{"formula": "GaPdMn2N", "sg": "P4/mmm", "xc": "optB88-vdW+SOC", "remark": "not the ground state", "DOS within ~0.2 eV of EF [states/eV per atom]": 0.619, "largest on-site spin moment [μ_B]": 2.094, "max. abs. orbital moment on a single atom [μ_B]": 0.034}
{"formula": "rhombohedral Al7As3Bi4", "sg": "R3m", "xc": "HSE06", "calculated minimum direct energy gap [eV]": 0.247}
{"formula": "Be3Zn2CdSe3Te3", "sg": "Cm", "xc": "PET-MAD-S 1.6 (machine-learned potential)", "remark": "without LO-TO splitting", "ω_max(Γ) [cm-1]": 468}
{"formula": "cubic ScInBr6", "sg": "Fm-3m", "xc": "HSE06", "remark": "doubtful", "reciprocal of the direction-averaged inverse hole effective mass [mₑ]": 1.105}
{"formula": "rhombohedral Al2B3N3P2", "sg": "R3m", "xc": "vdW-DF-C09", "calculated bandgap energy [eV]": 0.00}
{"formula": "tetragonal LiSr2CuO4", "sg": "P4/mmm", "case": "at the lattice parameters of LiSr2AgO4", "xc": "vdW-DF2", "polycrystalline shear modulus in the Voigt-Reuss-Hill approximation [GPa]": 24.69, "VRH-averaged elastic modulus E [GPa]": 66.01, "C11 [GPa]": 180.1, "C12 [GPa]": 11.58, "C13 [GPa]": 19.40, "C33 [GPa]": 147.2}
{"formula": "Al4S4BrClI2", "sg": "P1", "xc": "PBEsol+D3(BJ)", "reciprocal of the direction-averaged inverse hole effective mass [mₑ]": 0.721}
{"formula": "rhombohedral Pb3SnSeTe3", "sg": "R3m", "xc": "r2SCAN", "volume per atom [Å3/atom]": 32.9}
{"formula": "Ti5Te4", "sg": "I4/m", "xc": "r2SCAN", "DOS within ~0.2 eV of EF [states/eV per atom]": 0.686}
{"formula": "orthorhombic Cu2HgGeS4", "sg": "Fmm2", "xc": "CAM-B3LYP", "calculated bandgap energy [eV]": 3.73, "experiment": "Cu2HgGeS4 (high-temperature orthorhombic, Pmn21): band gap 1.6 eV"}
{"formula": "Mo4Ru5Al", "sg": "P4/mmm", "xc": "r2SCAN", "D_calc [g/cm^3]": 10.59, "mean distance to the closest neighbouring atom [angstrom]": 2.668, "a-axis length [angstrom]": 2.831, "c [angstrom]": 17.92, "average first-shell bond length around the Mo site [angstrom]": 2.830}
{"formula": "cubic thallium hexachlorostannate", "sg": "Fm-3m", "case": "+1.5% (001) biaxial strain, out-of-plane dimension fixed", "xc": "PBEsol", "mean distance to the closest neighbouring atom [angstrom]": 2.681, "d_min(Cl–first shell) [angstrom]": 2.439, "distance from chlorine to the furthest atom in its first coordination sphere [angstrom]": 2.446}